First-principles data

We ran transition-state theory with Eckart tunneling on r2SCAN-D4//ωB97X-D3(BJ) on the gas-phase reaction Si(CH3)3(NHSi(CH3)3) + Si(NH2)(OSiH3)3 → Si(CH3)3(NHSi(OSiH3)3) + Si(CH3)3(NH2) (second reactant: a molecular model of an amino group on oxide; surface modeled: silicon oxynitride) (remark: not checked against measurements) and found that its log10 of the rate constant in cm³ molecule⁻¹ s⁻¹ (100 °C, high-pressure limit) is -37.0, its log10 of the rate constant in cm³ molecule⁻¹ s⁻¹ (200 °C, high-pressure limit) is -33.1, its log10 of the rate constant in cm³ molecule⁻¹ s⁻¹ (300 °C, high-pressure limit) is -30.6 and its log10 of the rate constant in cm³ molecule⁻¹ s⁻¹ (400 °C, high-pressure limit) is -28.8.

When a substrate-free HfO2 film 6 cation layers thick, cut parallel to the (001) plane of the monoclinic P21/c crystal (2×1 cell, bare, doped with 2 Gd for Hf and 1 O vacancy per 53 Å² cell, dopants in the outermost cation layer) is calculated with r2SCAN on r2SCAN+rVV10 geometries (remark: the same calculation in r2SCAN+rVV10 missed its lab check; includes a lasting rearrangement of the host; the doped film is only metastable with the dopants in the middle), the segregation energy from the film's middle (negative if favorable) is -1.116 eV per Gd.

We ran r2SCAN + Landauer transport on the fcc Rh(111) / L10 TiAl(101) junction (listed from the bottom up, matched at 13:6 surface cells, strained by up to 1%, each crystal's close-packed rows turned from the last one's by 16°) (remark: this method missed its lab check on sharp joins of pure metals; an idealized interface; may not be converged; its magnetic state is unsure) and found that its specific resistance of one spin channel alone (spin up) is 3.23 fΩ m² and its specific resistance of one spin channel alone (spin down) is 3.11 fΩ m².

When an O atom (of a hydroxyl; neighbours Zn at 2.02 Å (which has 4 O), Zn at 2.16 Å (5 O), In at 2.31 Å (3 O); H at 0.966 Å; 0.97 Å from the defect) at interstitial H (charge -1; as a hydroxyl; nearest metals Zn at 2.6 Å, Zn at 2.6 Å, In at 2.7 Å, Ga at 2.8 Å and Ga at 3.1 Å) in InGaZnO4 (amorphous, low density, 4.75 g/cm³) is calculated with HSE06 on r2SCAN geometries (remark: such values missed their lab check; a learned potential made the glass; metals trap two of the electrons, and in HSE06 such forms are almost never as stable as charge +1), the quadrupole coupling C_Q of ¹⁷O is -6.64 MHz and the field-gradient asymmetry η is 0.71.

When an O atom (bonded to 2 In and 1 Ga at 1.87 to 2.48 Å) in amorphous In-Ga-Zn-O (In:Ga:Zn = 1:3:2) (defect-free, quenched sample 1) is calculated with HSE06 on r2SCAN geometries (remark: such values missed their lab check; a learned potential made the glass), the quadrupole coupling C_Q of ¹⁷O is 5.24 MHz.

We ran RPBE//r2SCAN+rVV10 on the reaction Br* + H* → HBr(g) (recombinative desorption) at the two atoms of one dimer (Si-Br and Si-H) on otherwise bare Si(001)-(2×1) (2.36 nm² cell) (remark: not checked against measurements) and found that its reaction energy (to the separated products) is 2.36 eV.

We ran PBE0-D3(BJ)//ωB97X-D3(BJ) on the gas-phase ion-pair formation e⁻ + LiMe → Li⁺ + CH3⁻ + e⁻ (remark: not checked against measurements) and found that its thermochemical threshold energy at 0 K is 7.48 eV.

We ran PBE0-D3(BJ)/SMD//B3LYP-D4 on the aqueous-phase Si-H cleavage reaction between HF and the Si(SiH3)(OH)2-H cluster representing silicon (3 further explicit waters, etchant at 1 mol/L, associative path) (remark: this method missed its lab check) and found that its Gibbs energy of the reactant complex relative to the separated reactants (25 °C) is 12.0 kJ/mol, its Gibbs energy of the first transition state relative to the separated reactants (Si-F forms and H transfer, 25 °C) is 51.8 kJ/mol, its Gibbs energy of the intermediate relative to the separated reactants (adduct, 25 °C) is 42.6 kJ/mol, its Gibbs energy of the second transition state relative to the separated reactants (Si-H breaks and H transfer, 25 °C) is 55.8 kJ/mol and its Gibbs energy of the product complex relative to the separated reactants (25 °C) is -83.6 kJ/mol.

When oxygen vacancy (V_O) in amorphous indium gallium zinc oxide with In:Ga:Zn = 1:3:6 (154-atom sample no. 2) is calculated with HSE06 (relaxed in HSE06) + transition-state theory with r2SCAN prefactors (remark: a learned potential made the glass; not checked against measurements; corrected for the glass's own relaxation), the log10 of the defect's diffusivity in cm²/s (charge +2, at 100 °C) is -25.3, the log10 of the defect's diffusivity in cm²/s (charge +2, at 200 °C) is -20.0, the log10 of the defect's diffusivity in cm²/s (charge +2, at 300 °C) is -16.6 and the log10 of the defect's diffusivity in cm²/s (charge +2, at 400 °C) is -14.3.

We ran r2SCAN with semicore states on a Zn atom (bonded to 4 O at 1.96 to 2.06 Å) in amorphous In-Ga-Zn-O (In:Ga:Zn = 1:1:4) (defect-free, quenched sample 4) (remark: such values missed their lab check; a learned potential made the glass) and found that its quadrupole coupling C_Q of ⁶⁷Zn is 23.8 MHz.

When a loss peak (mostly the bend of NH bonded to two Si) in the infrared difference spectrum (after less before, reacting groups only, field normal to the surface, 20 cm-1 line width) of the step N-H* + SiH2I2 → N-SiH2I* + HI on β-Si3N4(0001) with 6.0 NH2 and 6.0 NH per nm² (1.5 nm² cell) is calculated with r2SCAN+rVV10 (remark: such values missed their lab check in r2SCAN+rVV10; the product may have lower forms), the harmonic wavenumber is 1221 cm-1.

We ran PBE0-D3(BJ)/SMD//B3LYP-D4 on the aqueous oxidation of the Ge-Si bond of GeH2(SiH3)-SiH3 (a cluster model of SiGe) by HO2⁻ (3 further explicit waters, etchant at 1 mol/L, multistep oxidation) (remark: this method missed its lab check; ωB97M-V's barriers for Ge and SiGe are far above those from measured etch rates) and found that its Gibbs energy barrier at 25 °C (largest rise from the reactants or any minimum reached first) is 37.2 kJ/mol and its log10 of the Eyring rate per bond in s⁻¹ (25 °C, 1 mol/L of etchant) is 6.3.

When decomposition of adsorbed CH3C(CH)CH to adsorbed CH3CCH and adsorbed CH on the Mo(110) surface is calculated with harmonic transition-state theory on optB88-vdW//rev-vdW-DF2 (remark: the same calculation in rev-vdW-DF2 missed its lab check on barriers), the log10 of the forward rate constant in s⁻¹ (200 °C) is 9.8, the log10 of the forward rate constant in s⁻¹ (300 °C) is 10.3, the log10 of the forward rate constant in s⁻¹ (400 °C) is 10.7 and the log10 of the backward rate constant in s⁻¹ (300 °C, per site at unit coverages) is 0.1.

We ran optB88-vdW//rev-vdW-DF2 on *CHCHCH2O + *O → *CCHCH2O + *OH on Co(0001) (remark: not checked against measurements) and found that its reaction energy (each species adsorbed separately) is 0.02 eV.

When gaseous MoCl4(NMe2)⁺ (singlet, cation of: tetrachloro(dimethylamido)molybdenum) is calculated with ωB97X-D3(BJ), the zero-point energy is 2.412 eV.

When Ru migration by the interstitial mechanism in TiTaN2 (space group I41/amd) (an ordered alloy) is calculated with RPBE on r2SCAN geometries (remark: not checked against measurements), the migration barrier (along [010]) is 0.77 eV, the migration barrier (in all three dimensions) is 0.91 eV and the solution energy at the highest saddle (against bulk Ru) is 8.37 eV.

We ran rev-vdW-DF2//r2SCAN+rVV10 on initially unpassivated iridium (111) surface with chlorine adsorbed to an areal density of 7.9 atoms/nm² (0.76 nm² cell) (remark: r2SCAN+rVV10 missed its lab check on level shifts) and found that its work function is 5.97 eV and its change in work function from the unmodified surface is 0.21 eV.

When Y on Ga's site in β-Ga2O3 (space group C2/m) (in its lowest form at each charge) is calculated with DD-r2SCAN (remark: not checked against measurements), the relaxation volume (charge 0) is 12.9 Å³, the slope of the formation energy with tensile biaxial strain in the (001) plane (charge 0) is -250 meV/% and the slope of the formation energy with tensile strain under uniaxial stress along [100] (charge 0) is -51 meV/%.

When YNiGa2 (space group Cmcm, No. 63) (r2SCAN structure, axes a < c < b) is calculated with PBEsol + Boltzmann transport with a constant mean free path (remark: the same calculation in r2SCAN missed its lab check; so anisotropic that a polycrystal's value can lie far from the mean), the ordinary weak-field Hall coefficient at 295 K (negative if electron-like) (field along a) is 0.204 ×10⁻¹⁰ m³/C, the ordinary weak-field Hall coefficient at 295 K (negative if electron-like) (field along b) is 4.49 ×10⁻¹⁰ m³/C, the ordinary weak-field Hall coefficient at 295 K (negative if electron-like) (field along c) is 2.68 ×10⁻¹⁰ m³/C and the ordinary weak-field Hall coefficient at 295 K (negative if electron-like) (averaged over directions) is 2.46 ×10⁻¹⁰ m³/C.

When an isolated system of one neutral helium atom and one neutral lithium atom (lowest electronic state found, relative to the separate atoms) is calculated with scalar-relativistic PBE0 (remark: not checked against measurements), the interaction energy (1.2 Å apart) is 1.417 eV, the interaction energy (1.3 Å apart) is 0.966 eV, the interaction energy (1.4 Å apart) is 0.691 eV, the interaction energy (1.5 Å apart) is 0.522 eV, the interaction energy (1.6 Å apart) is 0.416 eV and the interaction energy (1.8 Å apart) is 0.298 eV.

We ran ωB97X-D3(BJ) on gaseous GaMe(CF3) (name: methyl(trifluoromethyl)gallium) and found that its shortest Ga-C distance (center to ligand) is 1.982 Å, its longest Ga-C distance (center to ligand) is 2.069 Å and its C-Ga-C angle is 113 degrees.

We ran ωB97M-V/SMD//B3LYP-D4 with no outer waters on Sb(OH)3 + NH2OH = Sb(NH2OH)(OH)3 (aqueous) (ligand, in any protonation state: hydroxylamine) (remark: not checked against measurements, and ωB97M-V/SMD's mean absolute error on binding constants is 8.1 log units) and found that its log10 of the equilibrium constant at 25 °C is -2.8 and its standard Gibbs energy of reaction at 25 °C is 16.1 kJ/mol.

When a substitutional B impurity at the Si site next to an interstitial Cu atom in α-quartz SiO2 (space group P3221, No. 154) (charge +1, spin 1/2, about C1 symmetry, nucleus: Cu with 3 O at 1.84 to 2.00 Å and 1 B at 2.53 Å, part of the defect and with the most spin) is calculated with DD-PBE0 on HSE06 geometries (remark: not checked against measurements), the quadrupole coupling eQVzz/h of ⁶³Cu is 92.5 MHz.

When a substitutional Cl impurity at the C site next to an interstitial F atom in 4H-SiC (in its lowest form at each charge) is calculated with HSE06 (remark: not checked against measurements), the change in formation energy at a hydrostatic volume change of -1.5% (charge +2, Fermi level at the valence band top) is 384 meV, the change in formation energy at a hydrostatic volume change of +1.5% (charge +2, Fermi level at the valence band top) is -374 meV, the change in formation energy at -2% biaxial strain in the (001) plane (charge +2, Fermi level at the valence band top) is 1085 meV, the change in formation energy at +2% biaxial strain in the (001) plane (charge +2, Fermi level at the valence band top) is -749 meV, the change in formation energy at -1% strain under uniaxial stress along [100] in the most favourable orientation (charge +2, Fermi level at the valence band top) is 280 meV and the change in formation energy at +1% strain under uniaxial stress along [100] in the most favourable orientation (charge +2, Fermi level at the valence band top) is -139 meV.